First-principles data

*CHC(CH)O → *CHC(C)O + *H over Ru(101̄5) by harmonic transition-state theory on RPBE//rev-vdW-DF2 -> log10(kf/s⁻¹) at 200 °C 8.8, log10(kf/s⁻¹) at 300 °C 9.5, log10(kf/s⁻¹) at 400 °C 10.1, base-10 logarithm of the per-site reverse rate constant in s⁻¹ at 300 °C and unit coverages 6.4
wurtzite Al₀.₈₃Sc₀.₁₇N with charge-compensating vacancies on 4.17% of cation sites and 4.17% of N sites, stress-free, one quasi-random Al38Sc8N46 cell, single domain by DFT (LDA) -> C11 295 GPa, C12 138 GPa, C13 114 GPa, C33 194 GPa, C44 94 GPa
low-density amorphous structure of InGaZnO₄ at 5.24 grams per cubic centimetre, O atom (bonded to 2 Ga and 1 Zn; 2.56 Å from the defect) at interstitial H (charge -1; as H on metal; nearest metals Ga at 1.5 Å, Ga at 2.8 Å, Zn at 3.0 Å, Ga at 3.1 Å and Zn at 3.7 Å) by DFT-r2SCAN (remark: not checked against measurements; a learned potential made the glass; usually not the lowest form at this charge; without the cell's charged background, about 0.2 eV higher per unit of positive charge; with the core hole its sign may differ) -> O 1s XPS binding energy shift (initial-state approximation) referenced to the mean of all O sites in the defect-free film -0.24 eV, initial-state O 1s core-level binding energy shift relative to the same atom in the defect-free structure -0.28 eV
gaseous NbCl, name: niobium monochloride by CCSD(T)//ωB97X-D3(BJ) (remark: not checked against measurements; a ground state's spin is unsure) -> adiabatic EA 1.07 eV, VDE of the anion 1.21 eV